transition-state theory on r²SCAN+rVV10 with PBEsol's prefactor run on a single Cu adatom on two layers of pseudomorphic Ag on Pt(111) (remark: not checked against measurements; the slab's magnetism may be an artefact; the added element's arrangement is assumed; only a scale, as the barrier is under 3 kT) finished: hopping rate per path in the easiest direction at 25 °C = 2.3e+11 s⁻¹, hopping rate per path in the easiest direction at 100 °C = 3.5e+11 s⁻¹, hopping rate per path in the easiest direction at 250 °C = 5.8e+11 s⁻¹, hopping rate per path in the easiest direction at 400 °C = 7.6e+11 s⁻¹